Calculated properties

Formula  System  Method  Remark  Shortest bond length B-F [Å]  Longest bond length B-F [Å]  Bond length B-O (to the surface) [Å]  Height above the adsorbate-free surface's top heavy atom [Å]
a-SiO2 with OH coverage of 4.1 nm⁻²  B atom (in BF2; bonded to 2 F, and to O of the surface) of reacted BF3 (split into BF2 (on O) and F (on Si)), coverage = 0.69/nm2  r2SCAN+rVV10  one small patch, and a learned potential made the glass; the surface is metastable, as it has a lower form; other products may be lower  1.32  1.33  1.35  -0.9